Relaxed structures from a DFT study of interstitial Zn at the Al core of the 30° Shockley partial in AlSb (F-43m)

They can include metastable forms and reference structures, such as a clean host or a free molecule. Learned potentials proposed many of the starting structures, and made any amorphous part.

The defect in the dipole's cell (Al288Sb288Zn, charge +2), relaxed in r2SCAN:
577
Lattice="23.3494 -21.4254 1.0394 22.1577 21.4254 -0.9375 0 0 17.4789" pbc="T T T"
Sb 13.612 10.242 -0.396
Al 16.154 11.121 -0.264
Al 31.291 11.144 -0.339
Sb 18.729 6.683 -0.21
Sb 26.302 6.676 -0.176
Al 21.256 7.564 -0.175
Al 28.81 7.57 -0.235
Sb 21.228 10.238 -0.193
Sb 28.786 10.237 -0.244
Al 23.752 11.125 -0.188
Sb 16.186 13.806 -0.242
Sb 23.755 13.799 -0.154
Al 18.726 14.689 -0.164
Al 26.273 14.69 -0.187
Sb 23.862 3.107 -0.085
Al 18.799 4.011 -0.136
Al 26.367 4.007 -0.11
Sb 18.796 17.368 -0.076
Sb 26.3 17.364 -0.105
Al 16.575 0.456 0.05
Al 21.336 18.279 -0.049
Sb 14.121 -0.489 0.135
Al 23.998 0.437 0.052
Zn 34.67 0.458 0.151
Al 14.144 -3.17 0.296
Al 29.26 -3.145 0.272
Sb 31.905 -7.578 0.433
Al 11.686 -6.866 0.492
Al 34.443 -6.676 0.544
Sb 11.714 -4.237 0.502
Sb 34.466 -3.969 0.463
Sb 9.136 -7.629 0.634
Al 6.645 -3.151 0.764
Al 37.02 -3.137 0.876
Sb 6.697 -0.459 0.924
Al 4.249 0.485 1.035
Sb 44.902 -0.465 1.154
Sb 37.125 -0.433 1.235
Al 42.412 0.455 1.211
Sb 4.61 3.14 1.311
Al 7.179 4.007 1.389
Sb 7.238 6.686 1.493
Al 37.589 4.079 1.564
Sb 37.61 6.737 1.63
Sb 35.064 3.215 1.747
Al 9.79 7.537 1.704
Sb 12.442 3.071 1.825
Al 32.576 7.627 1.793
Sb 32.568 10.283 1.821
Al 12.345 11.149 1.77
Sb 14.911 6.679 1.871
Sb 30.085 6.692 1.94
Sb 17.43 10.243 1.934
Al 27.525 11.12 1.95
Sb 10.438 -0.671 1.992
Al 14.969 4.001 1.955
Al 30.124 4.024 2.014
Sb 22.522 6.673 2.02
Al 17.447 7.565 1.961
Al 25.039 7.562 2.01
Sb 25.01 10.233 1.994
Al 19.963 11.126 1.99
Sb 19.98 13.804 2.025
Sb 27.52 13.789 1.981
Al 22.508 14.696 2.042
Sb 20.074 3.113 2.073
Sb 27.634 3.111 2.08
Al 22.592 4.001 2.089
Sb 22.562 17.372 2.131
Al 25.086 18.281 2.107
Sb 25.287 -0.465 2.24
Sb 32.695 -0.486 2.167
Al 27.782 0.444 2.223
Al 22.932 -17.386 2.344
Sb 17.734 -0.451 2.295
Al 12.824 0.445 2.252
Al 20.239 0.446 2.251
Sb 20.408 -18.294 2.375
Sb 22.994 -14.713 2.431
Al 25.524 -13.825 2.446
Sb 22.927 -4.019 2.381
Al 17.88 -3.123 2.404
Al 25.446 -3.135 2.394
Al 17.973 -13.807 2.487
Sb 17.974 -11.138 2.521
Sb 25.547 -11.148 2.481
Al 20.494 -10.251 2.476
Al 28.08 -10.268 2.533
Sb 20.47 -7.578 2.463
Sb 28.07 -7.588 2.508
Al 15.423 -6.705 2.543
Al 22.99 -6.692 2.45
Sb 15.379 -4.032 2.495
Sb 30.555 -4.023 2.502
Al 30.603 -6.708 2.595
Al 10.401 -3.285 2.613
Al 33.09 -3.138 2.572
Sb 33.165 -11.189 2.695
Al 12.936 -10.284 2.662
Sb 12.923 -7.624 2.702
Sb 35.719 -7.577 2.759
Al 7.873 -6.755 2.833
Al 35.044 0.719 2.796
Sb 7.887 -4.093 2.898
Al 38.265 -6.714 2.968
Al 8.162 0.455 2.994
Sb 38.326 -4.023 3.053
Al 40.889 -3.15 3.149
Sb 3.08 -0.463 3.228
Sb 41.093 -0.467 3.344
Al 0.591 0.459 3.286
Al 38.614 0.472 3.467
Sb 8.503 3.08 3.558
Sb 38.792 3.142 3.724
Al 36.369 7.614 3.842
Al 11.08 3.906 3.943
Sb 11.075 6.61 3.919
Al 33.837 4.166 3.973
Sb 33.834 6.803 3.969
Al 13.61 7.544 4.034
Sb 13.613 10.24 3.98
Al 31.306 11.142 4.027
Al 28.821 7.577 4.132
Sb 28.795 10.245 4.123
Al 16.15 11.132 4.106
Sb 16.173 13.821 4.131
Sb 16.257 3.111 4.181
Sb 31.4 3.121 4.183
Al 18.791 4 4.24
Sb 18.723 6.674 4.162
Sb 26.313 6.676 4.192
Al 21.252 7.56 4.198
Sb 21.229 10.236 4.177
Al 23.753 11.127 4.183
Sb 23.766 13.803 4.215
Al 18.714 14.698 4.208
Al 26.287 14.698 4.183
Sb 23.869 3.108 4.284
Al 26.373 4.006 4.261
Sb 18.771 17.378 4.301
Sb 26.342 17.377 4.261
Al 21.31 18.281 4.323
Sb 21.534 -0.456 4.427
Sb 29.018 -0.47 4.436
Al 16.413 0.448 4.449
Al 24.032 0.44 4.417
Al 31.497 0.446 4.404
Sb 24.168 -18.29 4.524
Al 26.707 -17.387 4.544
Al 19.161 -17.385 4.571
Sb 26.781 -14.711 4.635
Al 21.736 -13.818 4.622
Sb 24.257 -7.582 4.645
Al 19.211 -6.692 4.65
Sb 19.152 -4.02 4.586
Sb 26.726 -4.029 4.602
Al 21.66 -3.127 4.558
Sb 13.884 -0.471 4.562
Sb 19.213 -14.712 4.657
Al 29.322 -13.831 4.708
Sb 21.75 -11.143 4.659
Sb 29.358 -11.148 4.732
Al 16.722 -10.254 4.719
Al 24.276 -10.258 4.661
Sb 16.699 -7.586 4.712
Al 26.786 -6.705 4.679
Al 14.102 -3.14 4.67
Al 29.248 -3.136 4.655
Sb 14.214 -11.16 4.813
Sb 31.913 -7.569 4.803
Sb 34.48 -3.927 4.813
Al 31.899 -10.268 4.855
Al 11.627 -6.694 4.869
Al 34.447 -6.642 4.906
Sb 11.593 -3.998 4.886
Sb 9.132 -7.617 5.002
Al 6.711 -3.157 5.129
Al 37.065 -3.132 5.244
Sb 6.975 -0.475 5.234
Al 4.447 0.454 5.366
Al 35.098 0.701 5.442
Sb 44.795 -0.46 5.531
Al 42.297 0.458 5.598
Sb 37.433 -0.49 5.663
Sb 4.64 3.126 5.671
Al 7.198 3.999 5.739
Al 37.611 4.108 5.943
Sb 7.249 6.682 5.851
Sb 37.629 6.76 6.01
Sb 35.113 3.262 6.109
Al 9.796 7.54 6.066
Al 12.342 11.163 6.137
Sb 12.401 3.045 6.218
Sb 14.899 6.661 6.247
Al 32.579 7.625 6.188
Sb 32.569 10.282 6.198
Al 14.946 3.977 6.334
Sb 30.085 6.692 6.309
Al 17.437 7.557 6.33
Sb 17.425 10.238 6.299
Al 27.526 11.114 6.319
Sb 20.084 3.113 6.442
Al 30.128 4.023 6.361
Sb 22.527 6.672 6.388
Al 25.044 7.559 6.378
Sb 25.01 10.229 6.363
Al 19.959 11.124 6.356
Sb 19.98 13.803 6.386
Sb 27.516 13.782 6.356
Al 22.508 14.698 6.404
Sb 32.924 -0.419 6.537
Sb 27.637 3.108 6.45
Al 22.601 4 6.46
Sb 22.567 17.375 6.485
Al 25.091 18.288 6.459
Sb 17.768 -0.456 6.6
Sb 25.276 -0.465 6.628
Al 20.268 0.446 6.591
Al 27.769 0.44 6.611
Sb 20.379 -18.293 6.746
Al 22.911 -17.386 6.714
Sb 22.985 -14.712 6.801
Al 25.515 -13.817 6.817
Sb 25.546 -11.141 6.85
Sb 20.47 -7.573 6.84
Al 22.99 -6.691 6.825
Sb 15.384 -4.038 6.837
Sb 22.926 -4.018 6.758
Al 17.884 -3.127 6.76
Al 25.444 -3.134 6.769
Al 12.669 0.427 6.804
Al 17.986 -13.793 6.86
Sb 17.981 -11.127 6.897
Al 28.081 -10.26 6.905
Al 20.499 -10.244 6.851
Sb 28.079 -7.579 6.877
Al 15.43 -6.71 6.898
Sb 30.582 -4.003 6.865
Al 33.114 -3.081 6.926
Al 12.937 -10.289 6.997
Sb 12.927 -7.63 6.995
Al 30.613 -6.69 6.962
Sb 33.167 -11.187 7.063
Sb 35.711 -7.561 7.128
Al 7.868 -6.766 7.211
Al 10.376 -3.28 7.188
Sb 7.865 -4.107 7.304
Al 38.259 -6.707 7.354
Sb 38.309 -4.021 7.455
Al 40.871 -3.138 7.537
Sb 3.113 -0.452 7.513
Al 8.004 0.484 7.549
Al 0.614 0.462 7.59
Sb 10.371 -0.664 7.805
Sb 41.06 -0.459 7.79
Al 38.573 0.495 7.923
Sb 8.464 3.111 7.949
Sb 38.79 3.161 8.112
Al 36.367 7.634 8.215
Al 11.057 3.922 8.325
Al 33.852 4.084 8.338
Sb 11.066 6.622 8.291
Sb 33.856 6.746 8.34
Sb 13.611 10.248 8.346
Al 13.604 7.551 8.403
Al 31.295 11.139 8.395
Sb 16.278 3.112 8.547
Sb 31.389 3.143 8.546
Sb 18.729 6.684 8.528
Al 28.819 7.564 8.503
Sb 21.228 10.239 8.545
Sb 28.79 10.232 8.493
Al 16.153 11.126 8.474
Al 23.752 11.126 8.55
Sb 16.184 13.81 8.497
Al 18.799 4.012 8.604
Al 26.382 4.001 8.634
Sb 26.31 6.671 8.565
Al 21.256 7.566 8.564
Sb 23.754 13.801 8.584
Al 18.724 14.695 8.574
Al 26.272 14.691 8.551
Sb 26.298 17.365 8.632
Al 31.582 0.488 8.692
Sb 23.874 3.105 8.659
Sb 18.793 17.373 8.66
Al 21.333 18.283 8.688
Sb 21.509 -0.451 8.813
Sb 29.096 -0.458 8.78
Al 24.024 0.437 8.806
Al 16.575 0.456 8.79
Sb 24.172 -18.289 8.88
Al 26.713 -17.389 8.897
Al 21.653 -3.121 8.931
Sb 14.12 -0.489 8.874
Al 19.155 -17.38 8.954
Sb 19.217 -14.706 9.032
Sb 26.784 -14.713 8.994
Al 21.739 -13.815 8.996
Sb 21.757 -11.14 9.03
Al 24.282 -10.253 9.033
Sb 24.267 -7.577 9.014
Al 19.201 -6.684 9.023
Al 26.794 -6.696 9.047
Sb 19.139 -4.011 8.959
Sb 26.742 -4.019 8.969
Al 14.145 -3.17 9.035
Al 29.266 -3.128 9.015
Al 29.327 -13.84 9.07
Sb 29.359 -11.154 9.098
Al 16.714 -10.246 9.091
Sb 16.686 -7.576 9.086
Sb 14.195 -11.127 9.186
Al 31.898 -10.267 9.223
Sb 31.91 -7.569 9.172
Al 11.687 -6.867 9.23
Sb 11.714 -4.238 9.24
Sb 34.464 -3.916 9.185
Al 34.44 -6.628 9.278
Sb 9.138 -7.633 9.37
Al 6.644 -3.151 9.502
Al 37.03 -3.08 9.635
Sb 6.693 -0.459 9.66
Al 4.244 0.486 9.768
Sb 44.899 -0.462 9.885
Al 42.407 0.456 9.944
Sb 4.608 3.141 10.049
Sb 37.218 -0.414 10.057
Al 7.178 4.009 10.128
Sb 7.238 6.689 10.233
Al 37.59 4.1 10.333
Sb 37.628 6.756 10.378
Al 9.79 7.542 10.443
Sb 35.08 3.277 10.526
Al 32.584 7.636 10.532
Al 12.342 11.166 10.508
Sb 12.441 3.071 10.564
Sb 14.911 6.679 10.609
Sb 32.57 10.291 10.559
Sb 10.435 -0.671 10.729
Al 14.968 4.002 10.693
Al 30.148 4.026 10.746
Sb 30.095 6.695 10.681
Al 17.446 7.566 10.699
Al 25.041 7.563 10.746
Sb 17.43 10.244 10.671
Sb 25.011 10.234 10.731
Al 19.962 11.128 10.728
Al 27.527 11.12 10.686
Sb 27.521 13.789 10.718
Sb 20.076 3.115 10.811
Sb 27.657 3.11 10.826
Al 22.594 4.003 10.826
Sb 22.524 6.674 10.757
Sb 19.979 13.805 10.761
Al 22.507 14.698 10.78
Al 25.085 18.282 10.845
Sb 32.761 -0.456 10.936
Sb 22.561 17.374 10.867
Sb 25.34 -0.455 10.993
Sb 17.735 -0.449 11.033
Al 12.821 0.445 10.991
Al 20.241 0.448 10.989
Al 27.856 0.445 10.973
Sb 20.403 -18.292 11.111
Al 22.927 -17.385 11.081
Sb 22.939 -4.01 11.123
Al 17.881 -3.121 11.144
Al 25.461 -3.127 11.136
Sb 22.995 -14.711 11.169
Al 17.983 -13.792 11.231
Al 25.524 -13.823 11.185
Sb 25.549 -11.145 11.22
Al 20.502 -10.241 11.217
Sb 20.478 -7.569 11.203
Sb 28.073 -7.585 11.247
Al 22.998 -6.684 11.191
Sb 15.381 -4.029 11.235
Sb 30.566 -4.018 11.238
Sb 17.983 -11.125 11.262
Al 28.081 -10.264 11.272
Al 15.425 -6.702 11.283
Al 30.605 -6.7 11.331
Al 33.089 -3.097 11.307
Al 35.088 0.728 11.263
Sb 33.166 -11.184 11.435
Al 12.939 -10.278 11.403
Sb 12.924 -7.619 11.441
Al 10.4 -3.285 11.351
Sb 35.715 -7.556 11.493
Al 7.874 -6.757 11.57
Sb 7.886 -4.094 11.635
Al 38.267 -6.711 11.712
Al 8.159 0.455 11.732
Sb 38.331 -4.028 11.792
Al 40.895 -3.147 11.892
Sb 3.081 -0.462 11.964
Al 0.592 0.461 12.02
Sb 41.164 -0.476 12.109
Al 38.68 0.413 12.191
Sb 8.501 3.08 12.296
Sb 38.812 3.109 12.461
Al 36.38 7.632 12.582
Al 11.079 3.906 12.681
Al 33.885 4.221 12.719
Sb 11.074 6.61 12.657
Sb 33.84 6.848 12.721
Sb 13.612 10.242 12.713
Al 13.609 7.545 12.77
Al 16.152 11.127 12.845
Al 31.307 11.145 12.766
Sb 16.256 3.111 12.919
Sb 31.44 3.175 12.937
Sb 18.723 6.675 12.9
Sb 26.314 6.679 12.929
Al 21.251 7.562 12.935
Al 28.822 7.581 12.866
Sb 21.229 10.237 12.914
Sb 28.795 10.248 12.861
Al 23.754 11.128 12.919
Sb 16.177 13.813 12.869
Al 18.717 14.692 12.949
Al 26.288 14.698 12.92
Sb 23.871 3.111 13.02
Al 18.79 4.001 12.977
Al 26.374 4.009 12.993
Sb 23.766 13.804 12.953
Sb 18.777 17.37 13.04
Sb 26.342 17.377 12.999
Al 24.038 0.443 13.146
Al 31.587 0.519 13.129
Al 21.314 18.279 13.065
Sb 21.539 -0.453 13.162
Sb 29.107 -0.448 13.224
Al 16.41 0.448 13.185
Sb 24.167 -18.288 13.26
Al 19.159 -17.387 13.314
Al 26.706 -17.385 13.281
Sb 19.155 -4.016 13.325
Sb 26.749 -4.013 13.344
Al 21.664 -3.123 13.296
Sb 13.881 -0.47 13.3
Sb 19.221 -14.711 13.397
Sb 26.782 -14.71 13.374
Al 21.742 -13.814 13.362
Al 29.322 -13.828 13.447
Sb 21.757 -11.138 13.399
Al 24.283 -10.25 13.401
Sb 24.268 -7.573 13.385
Al 19.215 -6.686 13.389
Al 26.797 -6.692 13.419
Al 14.101 -3.139 13.409
Al 29.278 -3.124 13.395
Sb 29.36 -11.144 13.47
Al 16.729 -10.244 13.459
Sb 16.703 -7.578 13.452
Sb 31.917 -7.562 13.54
Sb 14.222 -11.145 13.555
Al 31.9 -10.262 13.595
Al 11.627 -6.691 13.608
Al 34.447 -6.622 13.646
Sb 11.592 -3.996 13.625
Sb 34.482 -3.902 13.554
Sb 9.131 -7.615 13.742
Al 6.71 -3.158 13.867
Al 35.207 0.774 13.876
Al 37.074 -3.117 13.976
Sb 6.974 -0.475 13.973
Al 4.446 0.454 14.105
Sb 44.828 -0.464 14.282
Al 42.34 0.456 14.345
Sb 37.465 -0.483 14.407
Sb 4.639 3.126 14.409
Al 7.197 3.999 14.478
Sb 7.249 6.681 14.59
Al 37.629 4.103 14.664
Sb 37.639 6.757 14.745
Sb 35.131 3.262 14.85
Al 9.796 7.539 14.805
Al 32.573 7.641 14.931
Sb 32.566 10.294 14.945
Al 12.344 11.157 14.873
Sb 12.4 3.045 14.956
Sb 14.899 6.66 14.983
Sb 17.426 10.235 15.039
Al 14.946 3.977 15.072
Al 30.115 4.04 15.092
Sb 22.525 6.674 15.125
Sb 30.08 6.705 15.051
Al 17.437 7.555 15.069
Al 25.042 7.561 15.113
Sb 25.009 10.232 15.101
Al 19.961 11.121 15.096
Al 27.525 11.116 15.058
Sb 19.983 13.799 15.127
Sb 27.515 13.784 15.095
Al 22.511 14.695 15.145
Sb 20.08 3.115 15.178
Sb 27.629 3.117 15.188
Al 22.597 4.003 15.194
Sb 22.57 17.372 15.227
Al 25.094 18.286 15.201
Sb 17.763 -0.456 15.335
Al 20.262 0.447 15.321
Al 27.753 0.449 15.336
Sb 25.266 -0.464 15.36
Sb 33.14 -0.36 15.443
Sb 20.393 -18.293 15.484
Al 22.919 -17.384 15.455
Sb 22.991 -14.709 15.541
Sb 22.928 -4.016 15.496
Al 17.882 -3.126 15.497
Al 25.446 -3.133 15.504
Al 12.668 0.427 15.543
Al 17.992 -13.79 15.596
Al 25.52 -13.812 15.557
Sb 17.984 -11.124 15.636
Sb 25.553 -11.134 15.589
Al 28.087 -10.251 15.644
Al 20.502 -10.242 15.589
Sb 20.472 -7.571 15.579
Sb 28.091 -7.566 15.617
Al 15.429 -6.708 15.638
Al 22.992 -6.689 15.563
Sb 15.382 -4.036 15.576
Sb 30.614 -3.977 15.61
Al 12.936 -10.283 15.737
Sb 12.926 -7.626 15.736
Al 30.628 -6.674 15.7
Al 33.162 -3.076 15.707
Sb 33.167 -11.188 15.801
Sb 35.714 -7.567 15.859
Al 10.375 -3.28 15.928
Al 7.868 -6.766 15.951
Sb 7.865 -4.107 16.044
Al 38.263 -6.718 16.09
Sb 38.317 -4.03 16.18
Al 40.88 -3.15 16.276
Sb 3.124 -0.455 16.259
Al 0.628 0.46 16.341
Al 8.003 0.483 16.289
Sb 10.372 -0.663 16.545
Sb 41.094 -0.472 16.535
Al 38.62 0.488 16.615
Sb 8.464 3.111 16.688
Sb 38.806 3.151 16.838
Al 36.365 7.628 16.942
Al 33.83 4.081 17.039
Sb 11.066 6.62 17.03
Al 11.057 3.921 17.064
Sb 33.851 6.742 17.08
Al 13.605 7.547 17.141
Sb 16.277 3.112 17.286
Sb 31.363 3.149 17.283
Al 31.476 0.491 17.431
Sb 21.491 -0.453 17.544
Sb 29.023 -0.48 17.517
Sb 24.177 -18.29 17.622
Al 26.716 -17.39 17.638
Al 19.171 -17.382 17.691
Sb 26.785 -14.714 17.734
Al 21.741 -13.816 17.735
Sb 19.135 -4.014 17.697
Sb 26.734 -4.026 17.707
Al 21.648 -3.124 17.667
Sb 19.218 -14.709 17.769
Al 29.327 -13.843 17.809
Sb 29.357 -11.157 17.837
Sb 21.757 -11.142 17.769
Al 24.281 -10.256 17.772
Al 16.711 -10.25 17.828
Sb 16.682 -7.58 17.825
Sb 24.264 -7.581 17.753
Al 19.198 -6.687 17.761
Al 26.792 -6.702 17.785
Sb 14.192 -11.133 17.923
Al 31.896 -10.276 17.962
